According to r2SCAN on HSE06 geometries, Ge on Al's site next to a vacancy of N in wurtzite AlN in P63mc (charge +1, spin 1/2, about Cs symmetry, nucleus: N with 4 Al at 1.86 to 1.90 Å, 4.77 Å from the atom with the most spin, mean of 2 alike) has a quadrupole coupling eQVzz/h of ¹⁴N of 0.15 MHz and a net spin on the atom (in its Voronoi cell) of 0.046 electrons.